Formula & Symmetry & System & Theory & Remark & Result \\
\hline
thermal ALD of Cu on Cu(111) from Cu(P(CH3)3)(acac), then CH3CH2I, then H2 & - & doses: 10 Pa for 2 s then 100 Pa for 10 s then 100 Pa for 10 s, with 5 s purges, acac: acetylacetonate & a mean-field microkinetic model on RPBE//rev-vdW-DF2 (worse than guessing on published processes) & this model missed its lab check; the model has no sink for the precursor's carbon, so any that stays limits growth; no growth of Cu; that may be false, as this functional puts deposition too far uphill & net growth per cycle (GPC) of Cu at 100 °C 0.00 atoms/nm²; net growth per cycle (GPC) of Cu at 200 °C 0.00 atoms/nm²; net growth per cycle (GPC) of Cu at 300 °C -0.040 atoms/nm² \\
Zn at the Σ9 (114)[1-10] symmetric tilt grain boundary in fcc Ir & - & one solute atom per 1.25 nm² & RPBE & only its sign in r2SCAN was checked against measurements; the parted cell's thin grains changed as it relaxed & change in Griffith work of interfacial separation per solute atom (Rice-Wang, negative if embrittling), solute kept at the site where cleavage finds it -0.61 eV \\
amorphous Al2O3 with 7.2 F per nm² & - & surface Al atom (bonded to F and 4 O, and to I of the adsorbate; 1.9 Å below the adsorbate-free surface's top heavy atom) beside intact adsorbed SiH2I2, coverage 0.90 per nm² & r2SCAN ΔSCF on r2SCAN+rVV10 geometries & its lab check passed, but had no case like this; one small patch, and a learned potential made the glass; the surface is metastable, as it has a lower form; its calibration, in a metal, may not carry over & EB(Al 2p3/2) (adsorbate-free surface E_vac = 0, calibrated to one experimental line) 81.78 eV \\
P-doped GaSb (F-43m, 5.5×10²⁰ cm⁻³, 3.12% of Sb sites substituted) & - & ordered neutral dopants, r2SCAN+rVV10 lattice parameters of the pristine host, spin-orbit coupling neglected & r2SCAN & not checked against measurements & M_rms·V_cell for dopant scattering of electrons (q = 0.89 Å⁻¹, states 0.14 eV from Ec) 110 eV Å³ \\
gas-phase ligand exchange Cu(P(CH3)3)(acac) + SiH2Cl2 → Cu(P(CH3)3)Cl + SiH2ClOC(CH3)(CHC(CH3)(O)) & - & acac: acetylacetonate & ωB97X-D3(BJ) & - & reaction entropy change ΔS at 298 K and a pressure of 1 bar -8.8 J/(mol K); change in zero-point energy on reaction 4.5 kJ mol⁻¹ \\
shorted Hf0.5Zr0.5O2-based FeCAP (Pca21 phase, (111) orientation) with Ir(111) electrodes & - & 6 cation planes thick, ordered alloy, fcc Ir strained to fit the film, abrupt single-domain model, polarization counted from cubic fluorite, with 1/2 H added for each outermost cation at its top interface, polarized toward the top interface & TASK on r2SCAN+rVV10 geometries & not checked against measurements & top-contact Schottky barrier for electrons minus that of the stoichiometric contact -0.27 eV \\
amorphous In-Ga-O with In:Ga = 1:1 & - & O atom (bonded to 3 In and 1 Ga; 2.78 Å from the defect) at an O vacancy holding two H (charge 0; as two H on metals; the missing O was bonded to 2 In and 1 Ga; nearest metals Ga at 1.7 Å, In at 2.2 Å, In at 2.2 Å, In at 3.6 Å and Ga at 3.7 Å) & r2SCAN & not checked against measurements; a learned potential made the glass; with the core hole its sign may differ & initial-state O 1s core-level shift (CLS) from the mean O binding energy in the defect-free film 0.56 eV; O 1s BE shift (initial state only, same atom, defective minus pristine) 0.00 eV \\
crystalline InGaZnO4 (R3m) at a substitutional Ce doping level of 1.4×10²¹/cm³ (Zn-site fraction 11.1%) & - & ordered uncharged dopants in a crystal with separate gallium and zinc layers, r2SCAN-optimized lattice of the undoped material, spin-orbit effects ignored & HSE06 on r2SCAN geometries & not checked against measurements & calculated mean energy of the majority-spin Ce f level in the gap (above the valence band edge) 2.81 eV; calculated bottom of the majority-spin Ce f level in the gap (above the valence band edge) 2.80 eV; calculated top of the majority-spin Ce f level in the gap (above the valence band edge) 2.81 eV; filling of the majority-spin Ce f level in the gap 100 %; share on Ce of the majority-spin Ce f level in the gap 98 % \\
elementary step SiHCl3* → SiHCl2* + Cl* on the Si-terminated (10-12) surface of NbSi2 at a preadsorbed Si coverage of 13.7 nm⁻² & - & slab area 1.53 × 10⁻¹⁴ cm² per cell & r2SCAN+rVV10//rev-vdW-DF2 & not checked against measurements; the surface itself rearranges; the layer has a lower arrangement that the search missed & ΔE_rxn (species adsorbed separately) -1.20 eV \\
activated complex through which HfI4 and TiCl4 exchange ligands in the gas phase to form HfClI3 and TiCl3I & - & step 1 of 2 on the singlet surface & ωB97X-D3(BJ) & - & titanium–iodine distance for the bond that the reaction forms 3.87 Å; MBO of the Ti–I bond that forms in the reaction 0.05 \\
cubic aluminum phosphide & - & Se-on-P substitution (Se_{P}) & HSE06 & a further charge may be stable; this method missed its lab check & max. stable charge state q 1 e; lowest stable charge state 0.00 e \\
h-boron nitride & P63/mmc & Si–H complex (Si_{B}–H_{i}), at the measured lattice, charge +1, spin 1/2, about Cs symmetry, nucleus: N with 3 B at 1.44 to 1.45 Å, 3.63 Å from the atom with the most spin, mean of 2 alike & HSE06 & this charge is never the stable one & smallest-magnitude principal value of the ¹⁴N hyperfine tensor 1.68 MHz; ¹⁴N HFC principal value Aii (second largest in magnitude) 1.76 MHz; principal ¹⁴N hyperfine coupling constant of largest magnitude 3.21 MHz; core-polarization contribution to the ¹⁴N isotropic hyperfine coupling constant -0.32 MHz \\
single Ti atom adsorbed on clean MgO(100) & - & - & r2SCAN+rVV10 & - & nearest-neighbour distance to O at the saddle point for the most facile hop 2.31 Å; adatom z coordinate at the saddle point of the easiest hop, with the clean surface's topmost atom at z = 0 2.00 Å; Bader charge in the transition state (TS) of the easiest hop 0.11 e; abs(μ_spin) on the adatom (Hirshfeld, easiest-hop saddle) 1.82 Bohr magnetons \\
amorphous oxide with a metal composition of In:Ga:Zn = 1:3:6 & - & O atom (bonded to 2 Ga and 1 Zn; 2.49 Å from the defect) at an O vacancy (charge +2; the missing O was bonded to 2 Ga and 1 Zn; nearest metals Ga at 1.6 Å, Ga at 2.0 Å, Zn at 2.4 Å, Ga at 3.3 Å and Zn at 3.3 Å) & HSE06 on r2SCAN geometries & such values missed their lab check; a learned potential made the glass; includes a lasting rearrangement of the glass & ¹⁷O quadrupolar coupling constant C_Q 4.96 MHz \\
Mg-doped AlP (F-43m, 3.8×10²⁰ cm⁻³, 1.56% of Al sites substituted) & - & neutral dopants arranged periodically, fixed undoped r2SCAN cell, without spin-orbit interaction & TASK on r2SCAN geometries & not checked against measurements & hole Fermi energy measured down from the top of the valence band 0.072 eV; distance of the Fermi level below the bottom of the conduction band 2.520 eV \\
H2(ads) → 2 H(ads) on Al-terminated Al3Ta(110), I precoverage 6.5 nm⁻² & - & slab area 1.4 × 10⁻¹⁴ cm² per cell & optB88-vdW//rev-vdW-DF2 & the same calculation in rev-vdW-DF2 missed its lab check on clean surfaces' barriers; the layer has a lower arrangement that the search missed; the layer rearranges into a higher form than its reference, and a lower one may exist; the saddle is mainly another motion than the bond's breaking & forward activation barrier from the adsorbed reactant 0.82 eV; ETS − E(gas-phase reactant) 0.75 eV \\
titanium (Ti) & P63/mmc & Zn interstitial defect (Zn_{i}) & optB86b-vdW on r2SCAN geometries & not checked against measurements; it pushes an atom of Ti off its site & dissolution energy of Zn, referenced to bulk Zn 1.92 eV \\
ceria (CeO2) & - & Rh-on-Ce substitution (Rh_{Ce}) & DD-RSH-CAM & - & shortest Rh–O separation, defect charge +7 1.85 Å; Rh off-site displacement, q = +7 0.62 Å; shortest Rh–O separation, defect charge +6 1.86 Å; Rh off-site displacement, q = +6 0.56 Å; shortest Rh–O separation, defect charge +5 1.92 Å; Rh off-site displacement, q = +5 0.48 Å \\
N in-diffusion at Al/Ir-terminated IrAl(110) & - & N coverage 5.9 nm⁻² (3 per cell), least strongly bound atom, lowest-energy adsorption site → lowest-energy subsurface site (depth ≤ 2.15 Å), others stay on the surface & BEEF-vdW on rescaled rev-vdW-DF2 geometries & not checked against measurements; the layer reconstructs the surface, and other reconstructions may be lower; metastable, as a structure with two adatoms bonded lies lower; a lower route may have been missed; the saddle leads to a state with another adatom moved & energy barrier for the entire pathway, neglecting zero-point vibrational energy 1.82 eV \\
(2×1) dimer reconstruction of silicon (100) bearing one chemisorbed hydrogen atom on each dimer atom & - & reaction Si-H* + AlCl3 → Si-Cl* + AlHCl2 (ligand's swap with surface hydrogen), simulation box cross-sectional area: 1.18 nm2 & transition-state theory on HSE06-D3(BJ)//r2SCAN+rVV10 & not checked against measurements; the products lie above the transition state & log10 of the barrier-crossing rate in s⁻¹ per vacant site from the gas phase at 200 °C and 1 Torr 1.5; log10 of the barrier-crossing rate in s⁻¹ per vacant site from the gas phase at 300 °C and 1 Torr 1.5; log10 of the barrier-crossing rate in s⁻¹ per vacant site from the gas phase at 400 °C and 1 Torr 1.5; log10 of the rate constant (s⁻¹) for reaction from the adsorbed state at 100 °C 1.2; log10 of the rate constant (s⁻¹) for reaction from the adsorbed state at 200 °C 3.6; log10 of the rate constant (s⁻¹) for reaction from the adsorbed state at 300 °C 5.1 \\
a single Ge adatom on monolayer WS2 & - & - & HSE06//r2SCAN+rVV10 & the same calculation in r2SCAN+rVV10 missed its lab check on barriers & minimum activation energy for surface diffusion by hopping 0.423 eV \\
Ti migration along the hcp Ru (20-21)[1-210] symmetric tilt GB & - & - & RPBE & the same calculation in r2SCAN missed its lab check & solute segregation energy from the preferred site in bulk ruthenium (negative for binding) -0.48 eV \\
gas-phase reaction CH2CNCCH → CH2CN + CHC & - & - & rev-vdW-DF2//PBE0-D3(BJ) & not checked against measurements & heat of reaction, ΔH, at 298 K 385.9 kJ mol⁻¹ \\
dicobalt silicide (Co2Si) & Pnma & Si lattice sites left vacant at random, defect concentration 9% on the Si sublattice, 3.1 per 100 sites overall, FM starting configuration & r2SCAN on PBEsol geometries & any ferromagnetism of this host is weak, and may not be real; this functional tends to overestimate metals' moments & mean absolute value of the on-site magnetic moments mi 0.67 Bohr magnetons; largest local magnetic moment magnitude 1.76 Bohr magnetons \\
amorphous In-Ga-Zn oxide (In:Ga:Zn = 4:2:3) & - & In atom (neighbours O at 2.07, 2.10, 2.17, 2.22 and 2.24 Å; nearest metal In at 3.26 Å; 4.4 Å from the defect) at an O vacancy holding one H (charge 0; as H on metal; the missing O was bonded to 3 In; nearest metals In at 2.0 Å, In at 2.0 Å, In at 2.3 Å, Zn at 2.8 Å and Zn at 3.0 Å) & HSE06 on r2SCAN geometries & not checked against measurements; a learned potential made the glass; it may ionize in a larger cell; this method's Ga and In couplings were 30 to 70% too small in two measured radicals; the isotropic part lacks core polarization; this form is never the stable one in HSE06 & isotropic hyperfine constant A_iso of ¹¹⁵In 171 MHz; ¹¹⁵In hyperfine interaction along the principal axis of weakest coupling 170 MHz; intermediate-magnitude principal value of the ¹¹⁵In hyperfine tensor 171 MHz; ¹¹⁵In hyperfine interaction along the principal axis of strongest coupling 173 MHz \\
Y-substituted wurtzite Al0.67Sc0.33N (16.7% cation-site substitution) & - & (0001) film, biaxial strain ε = -1%, one Al24Sc16Y8N48 quasirandom cell, lowest-lying unconstrained +P to −P path found, 48 f.u. & PBEsol & not checked against measurements & ΔEsw (switching barrier) 47.4 meV per formula unit \\
cubic yttrium oxide & - & S–vacancy complex (S_{O}–V_{O}), in the lowest-energy configuration along its migration path & PBEsol & a rival form or path lies close; not checked against measurements & V_rel (q = +2, EF = VBM) 10.4 Å3; relaxation volume in charge state +2 with the Fermi level at the conduction band minimum 18.6 Å3 \\
O vacancy near the amorphous ZrO2/amorphous Al2O3 interface & - & at a depth of 5.2 Å in amorphous Al2O3 from interface 1, 3-fold coordinated by Al & TASK & one site in one model; shallow levels aren't counted; a nearby site is lower; a lower state of another sort isn't counted; a lower structure may be missing & equilibrium trap charge state with EF at Ev of a-ZrO2 2 e; equilibrium defect charge in the n-type limit, EF = EC of amorphous ZrO2 0.00 e \\
niobium carbide (NbC) & Fm-3m & Hf diffusing by the vacancy mechanism, substitutional on the Nb site, paired with V_Nb & RPBE on r2SCAN geometries & the same calculation in r2SCAN missed its lab check; the ideal crystal is unstable in this method & activation energy of diffusion at a fixed vacancy concentration 5.04 eV \\
zircon-type hafnium silicate & - & vanadium-on-Hf substitution, charge -1, spin 1, about Cs symmetry, nucleus: O with 1 Si at 1.62 Å, 1 Hf at 2.10 Å and 1 V at 2.28 Å, 2.28 Å from the atom with the most spin & HSE06 & the sign means little, as η is near 1 & ¹⁷O quadrupole coupling constant 3.01 MHz; electric field gradient asymmetry parameter 0.92 \\
fourth transition state in the aqueous cleavage of the Si-N bond of Si(NH2)2(OH)-N(SiH3)2 (a cluster model of silicon nitride) by two HF & - & 3 further explicit waters, etchant at 1 mol/L, its parts already together, associative path; at this point: 2 H transfers & ωB97M-V/SMD//B3LYP-D4 & - & Wiberg bond index of the Si–N bond to the leaving group 0.46; IAO net charge q(Si) of the central atom 1.84 e; charge of the departing N atom in the intrinsic atomic orbital basis -1.11 e \\
Ga2O3 in the amorphous phase & - & Ga atom (bonded to 6 O; to 5 O without the defect; 3.90 Å from the defect) at interstitial H (charge -1; as H on metal; nearest metals Ga at 1.5 Å, Ga at 2.2 Å, Ga at 2.7 Å, Ga at 2.8 Å and Ga at 2.9 Å) & r2SCAN & not checked against measurements; a learned potential made the glass; usually not the lowest form at this charge; without the cell's charged background, about 0.2 eV higher per unit of positive charge; with the core hole its sign may differ & initial-state Ga 1s core-level shift (CLS) from the mean Ga binding energy in the defect-free film -0.18 eV; Ga 1s BE shift (initial state only, same atom, defective minus pristine) -0.54 eV \\